{"formula": "film of cubic BN(110) on orthorhombic GeS(100)", "xc": "r²SCAN+rVV10", "W_sep [J m-2]": 0.379, "d_min (film–substrate) [Å]": 3.30, "dipole-induced potential shift at the interface [eV]": 0.0969}
{"formula": "chalcopyrite MgSiAs2", "sg": "I-42d", "xc": "derived from HSE06 and from an estimate of the branch point (r²SCAN)", "shifted branch point energy EBP measured from the valence band edge [eV]": 0.702}
{"formula": "P21/c La2SiO5(10-1) on Fd-3m Si(111), fit 2", "xc": "r²SCAN+rVV10", "d_min (film–substrate) [Å]": 1.71}
{"formula": "film of cubic Ca(100) on monoclinic InNbO4(110)", "xc": "r²SCAN+rVV10", "d_min (film–substrate) [Å]": 2.16, "dipole-induced potential shift at the interface [eV]": -0.750}
{"formula": "vertical LaOI/MoS2 heterostructure of monolayers", "xc": "r²SCAN+rVV10 with HSE06 band edges", "remark": "this method failed a lab check: barrier for holes", "VBO (MoS2 − LaOI) [eV]": 0.754}
{"formula": "CdSe2O5", "sg": "C2/c", "xc": "r²SCAN+rVV10", "volumetric mass density [g/cm3]": 4.96, "energy relative to the most stable decomposition products [meV per atom]": -2, "cohesive energy of the solid [eV atom⁻¹]": 3.64}
{"formula": "Cu3Li2", "sg": "P-1", "xc": "r2SCAN", "cell volume per atom [Å3/atom]": 13}
{"formula": "GaN/a-Al0.8Ga0.2O1.5 interface", "xc": "dielectric-dependent PBE0", "remark": "a learned potential made the glass", "calculated Eg (insulator) [eV]": 6.60}
{"formula": "Mg3ZnTe4", "sg": "P-43m", "case": "(331) surface", "xc": "r2SCAN", "surface energy [J m-2]": 0.5}
{"formula": "rhombohedral CuGaO2(01-12) on top of monoclinic Ga2O3(100)", "xc": "r²SCAN+rVV10 with HSE06 band edges", "VBO (CuGaO2 − Ga2O3) [eV]": 2.49, "CBO (CuGaO2 − Ga2O3) [eV]": 0.763}
{"formula": "film of hexagonal Zr(10-10) on t-ZrO2(001)", "xc": "r²SCAN+rVV10", "d_min (film–substrate) [Å]": 2.15, "dipole-induced potential shift at the interface [eV]": -0.301}
{"formula": "F-43m ZnTe(110) on Pn-3m Cu2O(110), fit 2", "xc": "r²SCAN+rVV10 with HSE06 band edges", "VBO (ZnTe − Cu2O) [eV]": -0.0836, "CBO (ZnTe − Cu2O) [eV]": -0.00175}